Simulation summary

When ScAgFr2Br6 (space group Fm-3m) is calculated with HSE06, the theoretical least direct gap is 4.31 eV, the theoretical band gap with spin-orbit coupling is 3.98 eV and the theoretical least direct gap with spin-orbit coupling is 4.17 eV.
When PbH2F4 (space group Fddd) is calculated with HSE06, the theoretical least direct gap is 6.86 eV, the theoretical band gap with spin-orbit coupling is 6.10 eV and the theoretical least direct gap with spin-orbit coupling is 6.20 eV.
When NaYSiS4 (space group P21) is calculated with r2SCAN, the theoretical least direct gap is 3.18 eV.
We ran HSE06 on V3TlCs2F12 (space group P-1) and found that its theoretical least direct gap is 3.28 eV and its theoretical band gap with spin-orbit coupling is 3.24 eV.
We ran r2SCAN+rVV10 on HfAg3TlS4 (space group P-43m) and found that its theoretical least direct gap is 2.84 eV and its theoretical band gap with spin-orbit coupling is 2.08 eV.
When GeSbSe (space group Pnna) is calculated with HSE06, the theoretical least direct gap is 1.75 eV, the theoretical band gap with spin-orbit coupling is 1.65 eV and the theoretical least direct gap with spin-orbit coupling is 1.72 eV.
We ran HSE06 on V2Se3 (space group P1) and found that its theoretical least direct gap is 1.09 eV.
When Ba3Sb2O6 (space group P-1) is calculated with HSE06, the theoretical least direct gap is 3.81 eV, the theoretical band gap with spin-orbit coupling is 3.78 eV and the theoretical least direct gap with spin-orbit coupling is 3.81 eV.
When double perovskite RhCuLa2O6 is calculated with HSE06, the theoretical least direct gap is 0.91 eV.
When MgCeTl2Se4 (space group P2/m) is calculated with HSE06, the theoretical least direct gap is 1.34 eV, the theoretical band gap with spin-orbit coupling is 0.85 eV and the theoretical least direct gap with spin-orbit coupling is 1.27 eV.
We ran HSE06 on C9H17B10NO (space group P-1) and found that its theoretical least direct gap is 4.62 eV and its theoretical band gap with spin-orbit coupling is 4.62 eV.
We ran HSE06 on SrPdS2O8 (space group R-3) and found that its theoretical least direct gap is 3.55 eV.